DFT results

When double perovskite Ba2ScTaO6 is calculated with r2SCAN, the mean atomic volume is 14.0 Å³ per atom.
We ran LDA on Ca4Cd2AsPSb2 (#8) and found that its mean atomic volume is 25.4 Å³ per atom.
We ran r2SCAN on K2Fe2AlGaH12 (#5) and found that its mean atomic volume is 10.4 Å³ per atom.
We ran r2SCAN on the Sr-Pt-Zn compound SrPtZn (#187) and found that its mean atomic volume is 23.6 Å³ per atom.
We ran PET-OMat-S (machine-learned potential) on the Nb-Cr-Fe compound Nb5Cr4Fe (#123) and found that its mean atomic volume is 14.8 Å³ per atom.
When rock-salt AlP (Fm-3m) is calculated with LDA, the mean atomic volume is 15.7 Å³ per atom.
We ran HSE06 on CaMgTi4O8 (calcium magnesium titanium oxide) (#38) and found that its mean atomic volume is 10.2 Å³ per atom.
When CaCu2O2 (calcium copper oxide) (#141) is calculated with PBEsol, the mean atomic volume is 12.9 Å³ per atom.
We ran HSE06 on the Nb-Au compound NbAu5 (#10) and found that its mean atomic volume is 17.6 Å³ per atom.
When the Zr-Pd-In compound ZrPdIn2 (#63) is calculated with r2SCAN, the mean atomic volume is 20.3 Å³ per atom.
We ran SevenNet-0 (machine-learned potential) on CaMgNbN3 (calcium magnesium niobium nitride) (#5) and found that its mean atomic volume is 14.3 Å³ per atom.
When BaAuIn3 (Fmm2) is calculated with r2SCAN, the mean atomic volume is 27.9 Å³ per atom.
We ran r2SCAN on In2Al2NAs3 (P-4m2) and found that its mean atomic volume is 22.0 Å³ per atom.
When Mg5CdHg2Se8 (magnesium cadmium mercury selenide) (#8) is calculated with r2SCAN, the mean atomic volume is 27.4 Å³ per atom.
We ran r2SCAN on PbCaTe2 (lead calcium telluride) (#123) and found that its mean atomic volume is 33.9 Å³ per atom.
When the Ba-Sr-Mg-Ni compound BaSrMg10Ni4 (#12) is calculated with PBEsol, the mean atomic volume is 21.6 Å³ per atom.
When SnSi3Se8 (C2) is calculated with PBEsol, the mean atomic volume is 26.9 Å³ per atom.
When HgGa2Po4 (#121) is calculated with PBEsol, the mean atomic volume is 33.8 Å³ per atom.
We ran r2SCAN on Pb4Sn4Se5STe2 (#42) and found that its mean atomic volume is 29.5 Å³ per atom.
We ran HSE06 on LaCrCl5F (#107) and found that its mean atomic volume is 30.3 Å³ per atom.
We ran r2SCAN on BiSb2As5Te6 (#6) and found that its mean atomic volume is 29.7 Å³ per atom.
When Ba3Fe2O8 (barium iron oxide) (#166) is calculated with r2SCAN, the mean atomic volume is 15.6 Å³ per atom.
We ran r2SCAN on TaMoSi (Pnma) and found that its mean atomic volume is 15.4 Å³ per atom.
When CdZnO2 (cadmium zinc oxide) (#1) is calculated with r2SCAN, the mean atomic volume is 14.0 Å³ per atom.